Computed values

Within r2SCAN+SOC, a carbon-for-boron substitution (CB) (6-fold site) in Ta7Ru6B8 (tantalum ruthenium boride) (P6/m, hexagonal) (1 in 16) is found to have a mean density of states in a window of roughly ±0.4 eV centred on EF of 0.389 states/eV per atom. Within DFT-PBEsol, a gallium-for-boron substitution (GaB) in Nb3B2 (niobium boride) (P4/mbm, tetragonal) (1 in 12) is found to have a mean density of states in a window of roughly ±0.4 eV centred on EF of 0.333 states/eV per atom.